DFT results

Experiment gives Si3N4 (amorphous) a band gap of 5.0 eV (stoichiometric). beta-Si3N4 (space group P63/m) (started as P63) was studied in HSE06 hybrid DFT, where its calculated band-gap energy equals 5.71 eV.
Within GW (G0W0 from PBE), Mg2ZnO3 (space group P-3m1, no. 164) (+1% equibiaxial strain in (0001)) is found to have a calculated band-gap energy of 5.40 eV.